HSE06 on r²SCAN geometries predicts that a Ga atom (neighbours O at 1.80, 1.91, 1.94 and 1.95 Å; nearest metal Zn at 2.79 Å; 2.25 Å from the defect) at an O vacancy holding two H (charge +1; as two H on metals; the missing O was bonded to 2 In, 1 Ga and 1 Zn; nearest metals Ga at 1.7 Å, Zn at 2.0 Å, In at 2.6 Å, In at 2.9 Å and Ga at 3.1 Å) in amorphous InGaZnO4 of low density (5.53 g/cm³) (remark: a learned potential made the glass; the structure isn't a minimum in HSE06; this form is never the stable one in HSE06) has a s-orbital spin population in the atom's PAW sphere of -0.004 electrons, an α minus β p-electron population in the atom's PAW sphere of 0.002 electrons and a n_d↑ − n_d↓ in the atom's PAW sphere of 0.009 electrons.